Simulation summary

ordered W0.75Mo0.25C in Pmm2 was studied in PBEsol, where its phonon-limited resistivity at 300 K equals 10.1 μΩ cm.

Ta2CdC in P63/mmc was studied in r²SCAN, where its phonon-limited resistivity at 300 K equals 41.5 μΩ cm.

La2GaSn in Amm2 was studied in PBEsol, where its phonon-limited resistivity at 300 K equals 88.2 μΩ cm.

Mg2AuZn3 in R-3m was studied in PBEsol, where its phonon-limited resistivity at 300 K equals 9.5 μΩ cm.

Within r²SCAN, NiCu2 in P-3m1 is found to have a phonon-limited resistivity at 300 K of 3.1 μΩ cm.

Within r²SCAN, Zr2CTe in P63/mmc (on the lattice of Zr2BTe) is found to have a phonon-limited resistivity at 300 K of 27.2 μΩ cm.

Within r²SCAN, YPt2Cu in P4/mmm (same cell size and shape as YPt2Pd) is found to have a phonon-limited resistivity at 300 K of 11.8 μΩ cm.

Within PBEsol, Sc2PC in R-3m (same cell size and shape as Sc2PO) is found to have a phonon-limited resistivity at 300 K of 13.3 μΩ cm.

Within r²SCAN, CuNiGaAl in P4mm is found to have a phonon-limited resistivity at 300 K of 7.4 μΩ cm.

VNbP2 in Pmc21 (on the lattice of VWP2) was studied in PBEsol (remark: doubtful), where its phonon-limited resistivity at 300 K equals 54.1 μΩ cm.

CaLa2InN in P4/mmm was studied in r²SCAN (remark: doubtful), where its phonon-limited resistivity at 300 K equals 88.9 μΩ cm.

Within PBEsol, Pt3IrSi2 in P-4m2 is found to have a phonon-limited resistivity at 300 K of 2.7 μΩ cm.

Within PBEsol, NbNi2Ga in P4/mmm is found to have a phonon-limited resistivity at 300 K of 12.5 μΩ cm.

Within PBEsol, Hf2TiVN2 in Pm is found to have a phonon-limited resistivity at 300 K of 39.7 μΩ cm.

Within r²SCAN, Cu2Ag in Fd-3m is found to have a phonon-limited resistivity at 300 K of 4.2 μΩ cm.

Within PBEsol, TaW5 in P-3m1 is found to have a phonon-limited resistivity at 300 K of 4.1 μΩ cm.